DFT results

Task: estimate the r²SCAN+rVV10 result for the reaction Si-O + HF → Si-F + H-O of one molecule with one Si-O bond in amorphous Si44O66 cell representing SiOₓ at x = 1.5 (at one 1.65 Å bond picked for a low transition state, with the attacked Si bonded to 3 O and 1 Si, and the leaving O to 2 Si at an angle of 136° to the bond, at the transition state) (remark: the glass is a bond-switching model; the highest of 2 saddles).
Answer: imaginary wavenumber with the rest of the glass held still 173 cm-1, distance from the attacked Si to the leaving O 1.83 Å, distance from the attacked Si to the molecule's F 2.07 Å, distance from the molecule's F to the transferred H 1.41 Å and distance from the leaving O to the transferred H 1.05 Å

Q: What does r²SCAN+rVV10 give for the reaction Al-O + H2 → Al-H + H-O of one molecule with one Al-O bond in amorphous Al2O3 (at one 1.83 Å bond picked for a low transition state and for a low product, with the attacked Al bonded to 5 O, and the leaving O to 3 Al at angles of 118° and 148° to the bond, at the transition state) (remark: a learned potential made the glass; other bonds change too)?
A: The imaginary wavenumber with the rest of the glass held still is 326 cm-1, the distance from the attacked Al to the leaving O is 3.03 Å, the distance from the attacked Al to the molecule's attacking H is 1.73 Å, the distance from the molecule's attacking H to the transferred H is 0.94 Å and the distance from the leaving O to the transferred H is 1.30 Å.

Q: What does r²SCAN+rVV10 give for the reaction B-N + HF → B-F + H-N of one molecule with one B-N bond in amorphous SiBCN with 8% H (modelled as Si28B24N54C8H10) (at one 1.43 Å bond picked as typical, with the attacked B bonded to 3 N, and the leaving N to 3 B at angles of 111° and 123° to the bond, at the transition state) (remark: the glass is a bond-switching model; the attacked bond doesn't fully break)?
A: The imaginary wavenumber with the rest of the glass held still is 866 cm-1, the distance from the attacked B to the leaving N is 1.53 Å, the distance from the attacked B to the molecule's F is 1.86 Å, the distance from the molecule's F to the transferred H is 1.25 Å and the distance from the leaving N to the transferred H is 1.23 Å.

Q: What does r²SCAN+rVV10 give for the reaction Se-Se + HF → Se-F + H-Se of one molecule with one Se-Se bond in non-crystalline GeSe2 (at one 2.31 Å bond picked as typical, with the attacked Se bonded to 1 Se and 1 Ge, and the leaving Se to 1 Se and 1 Ge at an angle of 100° to the bond, at the transition state) (remark: a learned potential made the glass; the attacked bond doesn't fully break)?
A: The imaginary wavenumber with the rest of the glass held still is 254 cm-1, the distance from the attacked Se to the leaving Se is 2.37 Å, the distance from the attacked Se to the molecule's F is 2.07 Å, the distance from the molecule's F to the transferred H is 1.85 Å and the distance from the leaving Se to the transferred H is 1.50 Å.

Task: estimate the r²SCAN+rVV10 result for the reaction Si-O + HCl → Si-Cl + H-O of one molecule with one Si-O bond in non-crystalline Si2N2O (at one 1.63 Å bond picked for a low transition state and for a low product, with the attacked Si bonded to 3 O and 1 N, and the leaving O to 2 Si at an angle of 120° to the bond, at the transition state) (remark: a learned potential made the glass; the attacked bond doesn't fully break).
Answer: imaginary wavenumber with the rest of the glass held still 9 cm-1, distance from the attacked Si to the leaving O 1.74 Å, distance from the attacked Si to the molecule's Cl 2.84 Å, distance from the molecule's Cl to the transferred H 1.66 Å and distance from the leaving O to the transferred H 1.10 Å

Q: What does r²SCAN+rVV10 give for the reaction Si-O + HF → Si-F + H-O of one molecule with one Si-O bond in borosilicate glass with four B to 15 Si (modelled as Si30B8O72) (at one 1.63 Å bond picked as typical, with the attacked Si bonded to 4 O, and the leaving O to 2 Si at an angle of 124° to the bond, at the transition state) (remark: the glass is a bond-switching model; the highest of 2 saddles)?
A: The imaginary wavenumber with the rest of the glass held still is 451 cm-1, the distance from the attacked Si to the leaving O is 1.78 Å, the distance from the attacked Si to the molecule's F is 1.91 Å, the distance from the molecule's F to the transferred H is 1.31 Å and the distance from the leaving O to the transferred H is 1.10 Å.

Q: What does r²SCAN+rVV10 give for the reaction Si-H + CH3OH → Si-OCH3 + H2 of one molecule with one Si-H bond in hydrogenated amorphous silicon carbonitride (a-SiCN:H, 39 at.% H, Si36N22C28H54 cell) (at one 1.49 Å bond picked as typical, with the attacked Si bonded to 2 H and 2 C, and the leaving H to 1 Si, at the transition state) (remark: the glass is a bond-switching model)?
A: The imaginary wavenumber with the rest of the glass held still is 1015 cm-1, the distance from the attacked Si to the leaving H is 1.72 Å, the distance from the attacked Si to the molecule's O is 2.00 Å, the distance from the molecule's O to the transferred H is 1.30 Å and the distance from the leaving H to the transferred H is 0.94 Å.

Task: estimate the r²SCAN+rVV10 result for the reaction Si-N + H2S → Si-SH + H-N of one molecule with one Si-N bond in a-SiN:H with 20 at.% H (Si44N62H26 model) (at one 1.79 Å bond picked for a low transition state, with the attacked Si bonded to 1 H and 3 N, and the leaving N to 1 H and 2 Si at angles of 119° and 126° to the bond, at the transition state) (remark: the glass is a bond-switching model).
Answer: imaginary wavenumber with the rest of the glass held still 652 cm-1, distance from the attacked Si to the leaving N 1.89 Å, distance from the attacked Si to the molecule's S 3.14 Å, distance from the molecule's S to the transferred H 1.58 Å and distance from the leaving N to the transferred H 1.34 Å

Task: estimate the r²SCAN+rVV10 result for the reaction Si-O + H2O → Si-OH + H-O of one molecule with one Si-O bond in amorphous Si-O-C network in which 9% of the atoms are C and none are H (model stoichiometry Si42C10O64) (TS structure for a 1.63 Å scissile bond chosen as representative, where the attacked silicon has 4 O ligands and the leaving oxygen binds 2 Si at 134° to the bond) (remark: the glass is a bond-switching model; the attacked bond doesn't fully break).
Answer: imaginary wavenumber with the rest of the glass held still 780 cm-1, distance from the attacked Si to the leaving O 1.89 Å, distance from the attacked Si to the molecule's O 1.82 Å, distance from the molecule's O to the transferred H 1.26 Å and distance from the leaving O to the transferred H 1.16 Å

Task: estimate the r²SCAN+rVV10 result for the reaction Si-CH3 + H2 → Si-H + CH4 of one molecule with one Si-CH3 bond in Si40C44H60 model of a-SiC:H at 42 at% H (at one 1.89 Å bond picked for a low transition state, with the attacked Si bonded to 3 C and 1 Si, and the leaving C to 3 H and 1 Si at angles of 107°, 107° and 119° to the bond, at the transition state) (remark: the glass is a bond-switching model; other bonds change too).
Answer: imaginary wavenumber with the rest of the glass held still 1366 cm-1, distance from the attacked Si to the leaving C 2.27 Å, distance from the attacked Si to the molecule's attacking H 1.72 Å, distance from the molecule's attacking H to the transferred H 1.11 Å and distance from the leaving C to the transferred H 1.35 Å

Task: estimate the r²SCAN+rVV10 result for the reaction Si-O + H2 → Si-H + H-O of one molecule with one Si-O bond in methylated silica glass (SiCOH) with three Si atoms per methyl group (simulation cell Si30C10O55H30) (at the saddle point, for one site chosen for a low-lying TS (bond length 1.63 Å, attacked Si neighbors: 4 O, leaving O neighbors: 2 Si, Si–O–Si angle: 126°)) (remark: the glass is a bond-switching model).
Answer: imaginary wavenumber with the rest of the glass held still 1085 cm-1, distance from the attacked Si to the leaving O 1.92 Å, distance from the attacked Si to the molecule's attacking H 1.67 Å, distance from the molecule's attacking H to the transferred H 1.00 Å and distance from the leaving O to the transferred H 1.24 Å

Q: What does r²SCAN+rVV10 give for the reaction Si-CH3 + HF → Si-F + CH4 of one molecule with one Si-CH3 bond in organosilicate glass (SiCOH) with two methyl groups to three Si (modelled as Si27C18O45H54) (at one 1.84 Å bond picked as typical, with the attacked Si bonded to 3 O and 1 C, and the leaving C to 3 H and 1 Si at angles of 110°, 111° and 111° to the bond, at the transition state) (remark: the glass is a bond-switching model)?
A: The imaginary wavenumber with the rest of the glass held still is 716 cm-1, the distance from the attacked Si to the leaving C is 2.11 Å, the distance from the attacked Si to the molecule's F is 1.95 Å, the distance from the molecule's F to the transferred H is 1.23 Å and the distance from the leaving C to the transferred H is 1.30 Å.

Task: estimate the r²SCAN+rVV10 result for the reaction Si-O + H2 → Si-H + H-O of one molecule with one Si-O bond in amorphous SiO2 network averaging 1/6 OH group per Si atom (model stoichiometry Si36O75H6) (TS structure for a 1.61 Å scissile bond chosen as representative, where the attacked silicon has 4 O ligands and the leaving oxygen binds 2 Si at 157° to the bond) (remark: the glass is a bond-switching model).
Answer: imaginary wavenumber with the rest of the glass held still 829 cm-1, distance from the attacked Si to the leaving O 1.89 Å, distance from the attacked Si to the molecule's attacking H 1.62 Å, distance from the molecule's attacking H to the transferred H 1.15 Å and distance from the leaving O to the transferred H 1.11 Å

Q: What does r²SCAN+rVV10 give for the reaction Al-O + NH3 → Al-NH2 + H-O of one molecule with one Al-O bond in non-crystalline Zr2Al2O7 (at one 1.83 Å bond picked for a low transition state, with the attacked Al bonded to 5 O, and the leaving O to 2 Al and 1 Zr at angles of 111° and 127° to the bond, at the transition state) (remark: a learned potential made the glass; other bonds change too; the attacked bond doesn't fully break)?
A: The imaginary wavenumber with the rest of the glass held still is 465 cm-1, the distance from the attacked Al to the leaving O is 1.92 Å, the distance from the attacked Al to the molecule's N is 2.52 Å, the distance from the molecule's N to the transferred H is 1.46 Å and the distance from the leaving O to the transferred H is 1.10 Å.

Q: What does r²SCAN+rVV10 give for the reaction Si-O + H2 → Si-H + H-O of one molecule with one Si-O bond in non-crystalline HfSiO4 (TS structure for a 1.61 Å scissile bond chosen as representative, where the attacked silicon has 4 O ligands and the leaving oxygen binds 2 Si at 136° to the bond) (remark: a learned potential made the glass; the highest of 2 saddles; the attacked bond doesn't fully break; a higher saddle may lie on the way)?
A: The imaginary wavenumber with the rest of the glass held still is 833 cm-1, the distance from the attacked Si to the leaving O is 1.83 Å, the distance from the attacked Si to the molecule's attacking H is 1.66 Å, the distance from the molecule's attacking H to the transferred H is 1.23 Å and the distance from the leaving O to the transferred H is 1.09 Å.

Task: estimate the r²SCAN+rVV10 result for the reaction B-O + H2 → B-H + H-O of one molecule with one B-O bond in amorphous Si28B6P4O75 (BPSG, 3 B : 2 P : 14 Si) (at the top of the reaction barrier for one typical bond of 1.35 Å, first shell of 3 O around the attacked B and 1 B + 1 Si around the departing O, whose bond angle is 149°) (remark: the glass is a bond-switching model; the attacked bond doesn't fully break).
Answer: imaginary wavenumber with the rest of the glass held still 1281 cm-1, distance from the attacked B to the leaving O 1.57 Å, distance from the attacked B to the molecule's attacking H 1.37 Å, distance from the molecule's attacking H to the transferred H 1.10 Å and distance from the leaving O to the transferred H 1.18 Å